normal Si–Si bond with one extra Cl near the interface of Si(001) with nitrided SiO₂, 1.2 Å from interface 1 on the Si side
functional: HSE06
remark: one site in one model; not checked against measurements
passivation energy E_pass vs. molecular Cl₂ (EF = Ev + Eg/2 of Si, exothermic if negative): -0.27 eV
passivation energy with HCl, releasing 1/2 H₂ (negative if exothermic, Fermi level at Si midgap): 0.71 eV